* MnTiF6 (space group P-1), -2% (010) biaxial strain: DFT (PBEsol) largest local spin magnetic moment μ_spin 4.260 μ_B, total energy per atom referenced to zero strain 1.591 meV atom⁻¹, mean in-plane stress σ_∥ (positive = tensile) -0.930 GPa
* LiLa2FeO6 (space group R-3), -3% biaxial (11-20) strain at constant perpendicular cell length: r2SCAN+rVV10 (remark: not the ground state) largest local spin magnetic moment μ_spin 2.385 μ_B, total energy per atom referenced to zero strain 23.50 meV atom⁻¹, mean in-plane stress σ_∥ (positive = tensile) -12.40 GPa